DFT results

BaFGaO₄Sr₂ (I4/mcm), Pb on the Ga site, on 1 of 4 sublattice sites by DD-r²SCANH => calculated HOMO-LUMO energy gap ΔEHL 2.788 eV, total magnetic moment per cell 1 μB, maximum atom-resolved spin moment 0.197 μB